{"formula": "CsPd2As2", "sg": "Pnma", "case": "(100) slab", "xc": "r2SCAN meta-GGA", "work function φ [eV]": 1.40}
{"formula": "TiSi8N12", "sg": "Pm", "case": "(100) slab", "xc": "r2SCAN meta-GGA", "surface energy σ [J/m^2]": 2.13}
{"formula": "Rh3Al", "sg": "I4/mmm", "xc": "RPA on RPBE's orbitals, for r2SCAN's lowest face", "surface formation energy calculated within the random-phase approximation (RPA) [J/m^2]": 2.25}
{"formula": "TaFeB", "sg": "P-62m", "xc": "r2SCAN meta-GGA", "compression modulus [GPa]": 263}
{"formula": "LaTiTaO6", "sg": "P-31m", "case": "(10-13) slab", "xc": "r2SCAN meta-GGA", "surface energy σ [J/m^2]": 0.94}
{"formula": "Ag8V7PoF48", "sg": "C2/m", "xc": "r2SCAN meta-GGA", "E_f [eV per atom]": -2.46}
{"formula": "KHC2O", "sg": "P-1", "xc": "r2SCAN+rVV10", "theoretical density [g/cm^3]": 2.19, "E_hull (compound itself excluded from the hull) [meV/atom]": 46, "atomisation energy per atom [eV per atom]": 5.15}
{"formula": "Cu2SiTe3", "sg": "Cc", "case": "(101) slab", "xc": "r2SCAN meta-GGA", "remark": "may be polar", "surface energy σ [J/m^2]": 0.39}
{"formula": "TaGa2Si", "sg": "I4/mmm", "xc": "r2SCAN meta-GGA", "magnetization M [Bohr magnetons per atom]": 0.00}
{"formula": "wurtzite AgBr", "sg": "P63mc", "observed": "AgBr (Fm-3m): band gap = 2.7 eV (indirect); AgBr (phase not stated): smallest direct gap = 4.44 eV (4.2 K, exciton peak plus binding energy, optical absorption)", "xc": "HSE06 hybrid DFT", "calculated Eg (direct) [eV]": 2.42, "calculated E_gap with SO coupling [eV]": 2.34}
{"formula": "Zr3Ni5Pt4", "sg": "P-3m1", "xc": "r2SCAN meta-GGA", "E_f [eV per atom]": -0.72}
{"formula": "NiPd4SnSi", "sg": "P4/mmm", "xc": "r2SCAN meta-GGA", "E_f [eV per atom]": -0.50}
{"formula": "Cr3Si2O8", "sg": "Cmce", "xc": "HSE06 hybrid DFT", "calculated Eg (direct) [eV]": 1.83, "theoretical density [g/cm^3]": 4.40, "E_hull (compound itself excluded from the hull) [meV/atom]": 122}
{"formula": "ScNi14Si", "sg": "P4/mmm", "xc": "r2SCAN meta-GGA", "theoretical density [g/cm^3]": 8.47, "E_hull (compound itself excluded from the hull) [meV/atom]": 72, "atomisation energy per atom [eV per atom]": 4.76, "electronic density of states at the Fermi level N(EF) [per eV per atom]": 1.17}
{"formula": "zinc-blende InAs", "sg": "F-43m", "observed": "formation enthalpy = -58.6 kJ/mol (298 K)", "xc": "HSEsol", "E_f [eV per atom]": -0.34}
{"formula": "Ba6PdGe14Si9O54", "sg": "P3", "xc": "r2SCAN meta-GGA", "volume per atom [Å³ per atom]": 13.7}
{"formula": "pyrite-type CdS2", "sg": "Pa-3", "xc": "r2SCAN meta-GGA", "shear modulus [GPa]": 26, "Young's modulus [GPa]": 70}
{"formula": "Rh4Ga3Sn", "sg": "P4/mmm", "xc": "DFT (PBEsol)", "shear modulus [GPa]": 61, "Young's modulus [GPa]": 166}
{"formula": "YBiO4", "sg": "I41/a", "xc": "r2SCAN+rVV10", "E_f [eV per atom]": -2.27}
{"formula": "Hf2ZrOs4Ir2Al2Si", "sg": "P-3m1", "case": "(11-20) slab", "xc": "r2SCAN meta-GGA", "surface energy σ [J/m^2]": 2.49}
{"formula": "ThNiCu2", "sg": "R-3m", "case": "(10-17) slab, spin-unpolarized", "xc": "r2SCAN meta-GGA", "surface energy σ [J/m^2]": 1.47}
{"formula": "Y5Bi2InS12", "sg": "C2/c", "xc": "an optimally tuned hybrid (PBE-based, with a spin-orbit correction)", "calculated lowest direct band gap minus fundamental band gap from the optimally tuned hybrid [eV]": 0.00}
{"formula": "Hf2TeS3", "sg": "R-3m", "xc": "r2SCAN+rVV10", "theoretical density [g/cm^3]": 6.51, "E_hull (compound itself excluded from the hull) [meV/atom]": 26, "atomisation energy per atom [eV per atom]": 5.76}
{"formula": "UB4O8", "sg": "C2/c", "case": "(20-1) surface", "xc": "r2SCAN meta-GGA", "surface energy σ [J/m^2]": 1.00}
{"formula": "LuV31C31H", "sg": "C2/m", "xc": "r2SCAN meta-GGA", "shear modulus [GPa]": 204, "Young's modulus [GPa]": 498}
{"formula": "FeAlB", "sg": "Cmcm", "xc": "r2SCAN meta-GGA", "compression modulus [GPa]": 180}
{"formula": "Na2LiGe3SeS5", "sg": "P-1", "xc": "HSE06 hybrid DFT", "magnetization M [Bohr magnetons per atom]": 0.00}
{"formula": "Mo17TcS36", "sg": "Amm2", "xc": "HSE06+D3", "volume per atom [Å³ per atom]": 16.6}
{"formula": "Zr6Al4N3", "sg": "Cmcm", "xc": "r2SCAN meta-GGA", "compression modulus [GPa]": 154}
{"formula": "Mg2Pd6B", "sg": "Fm-3m", "xc": "r2SCAN meta-GGA", "theoretical density [g/cm^3]": 8.87, "E_hull (compound itself excluded from the hull) [meV/atom]": -112, "atomisation energy per atom [eV per atom]": 4.39, "electronic density of states at the Fermi level N(EF) [per eV per atom]": 0.25}
{"formula": "Ca2PtCuAs2", "sg": "P-6m2", "xc": "HSE06 hybrid DFT", "E_f [eV per atom]": -1.00}
{"formula": "rock-salt CsBr", "observed": "CsBr (Pm-3m): cohesive energy = 591 kJ/mol (heats of formation); CsBr (cubic, Pm-3m): density = 4.44 g/cm³", "xc": "r2SCAN+rVV10", "theoretical density [g/cm^3]": 3.75, "atomisation energy per atom [eV per atom]": 3.15}